Simulation summary

LAK gives Rh₂CuAl [P2/m] (on the lattice of Ni2CuAl) (remark: doubtful) a mean carrier speed at the Fermi energy of 5.337 10⁵ m/s.
HSE gives Mo₃Ru₂Cu₃ [R32] a calculated energy gap of 0.00 eV.
GW (G0W0 from PBEsol) predicts that S [Pm-3m] has a density of states N(E) averaged over approximately E_F ± 0.2 eV of 0.435 states/eV per atom.
GGA-PBEsol predicts that AuSn4Sb [R-3m] has an E_form of -0.03 eV per atom.